DFT results

We ran r2SCAN with HSE06 band edges on a Pb-for-Ti substitution in rutile (O2Ti) (remark: a further charge may be stable) and found that its maximum stable charge state is 0.00 e and its q_min (lowest stable charge state) is -2 e.
When Nb on Sn's site in alpha-SnO (P4/nmm) is calculated with r2SCAN+rVV10 with HSE06 band edges (remark: a charge may not be stable; this method missed its lab check), the maximum stable charge state is 2 e.
We ran r2SCAN+rVV10 with HSE06 band edges on a Sn-for-In substitution in zinc-blende InP (F-43m) (remark: this method missed its lab check) and found that its maximum stable charge state is 1 e and its q_min (lowest stable charge state) is 0.00 e.
We ran DD-RSH-CAM on Fe on Si's site in alpha-Si3N4 (P31c) (on the 6c site with 4 N neighbours at a mean 1.74 Å) (remark: the carriers may be the host's own; a charge may not be stable; this method missed its lab check) and found that its maximum stable charge state is 2 e.
When a substitutional Ag dopant in diamond cubic Si is calculated with r2SCAN with HSE06 band edges, the maximum stable charge state is 1 e and the q_min (lowest stable charge state) is -1 e.
We ran r2SCAN with HSE06 band edges on a Ba-for-In substitution in bixbyite In2O3 (Ia-3) (at the 8a Wyckoff position with 6 O nearest neighbours, average distance 2.18 Å) (remark: a further charge may be stable; this method missed its lab check) and found that its maximum stable charge state is 0.00 e and its q_min (lowest stable charge state) is -1 e.
When Sr on Y's site in cubic Y2O3 (Ia-3) (on the 8a site with 6 O neighbours at a mean 2.28 Å) is calculated with DD-RSH-CAM (remark: a lower state may be missing; the carriers may be the host's own; a charge may not be stable; a further charge may be stable; this method missed its lab check), the maximum stable charge state is 1 e.
We ran r2SCAN with HSE06 band edges on a Te-for-C substitution in zinc-blende CSi (remark: a further charge may be stable) and found that its maximum stable charge state is 2 e and its q_min (lowest stable charge state) is 0.00 e.
We ran r2SCAN with HSE06 band edges on a F interstitial in tetragonal O3PbTi (P4mm) (remark: a lower state may be missing; a charge may not be stable; a further charge may be stable) and found that its maximum stable charge state is 3 e.
When Ge on As's site in In3AlAs4 (P-43m) (an ordered alloy) is calculated with r2SCAN+rVV10 with HSE06 band edges (remark: this method missed its lab check), the maximum stable charge state is 0.00 e and the q_min (lowest stable charge state) is -1 e.
We ran DD-RSH-CAM on Br on Se's site in GeAsSe (Pnna) (remark: a further charge may be stable; this method missed its lab check) and found that its maximum stable charge state is 1 e and its q_min (lowest stable charge state) is -1 e.
We ran HSE06 hybrid DFT on a P-for-Al substitution in Al7GaN8 (Cm) (chemically ordered alloy, 4b site, 4 N neighbors, mean bond length 1.89 Å) and found that its maximum stable charge state is 2 e and its q_min (lowest stable charge state) is -2 e.
When interstitial Fe in ZrO2 (P42/nmc) is calculated with r2SCAN with HSE06 band edges (remark: a lower state may be missing; a further charge may be stable), the maximum stable charge state is 6 e and the q_min (lowest stable charge state) is 0.00 e.
We ran HSE06 hybrid DFT on a Fe-for-Mo substitution in molybdenite (MoS2) (P63/mmc) (remark: this method missed its lab check) and found that its maximum stable charge state is 0.00 e and its q_min (lowest stable charge state) is -2 e.
When Cr on Sr's site in cubic SrTiO3 (Pm-3m) is calculated with HSE06 hybrid DFT (remark: a further charge may be stable; this method missed its lab check), the maximum stable charge state is 3 e and the q_min (lowest stable charge state) is 0.00 e.
We ran DD-RSH-CAM on a La-for-Ge substitution in α-GeTe (R3m) (remark: a further charge may be stable; this method missed its lab check) and found that its maximum stable charge state is 1 e and its q_min (lowest stable charge state) is 0.00 e.